First-principles data

DFT (PBEsol) gives WVS₂Se₂ [P3m1, #156] (remark: doubtful: it includes the strain energy of another functional's geometry) a ΔH_f of -0.79 eV/atom.

PET-OMat-S+D3(BJ) (machine-learned potential) predicts that NaMgLaMoO₆ [F4̄3m, #216] has a longitudinal wave velocity of the polycrystalline aggregate of 6.218 km s⁻¹, a v_t (polycrystal) of 2.884 km s⁻¹ and a Debye temperature from elastic constants of 423.0 K.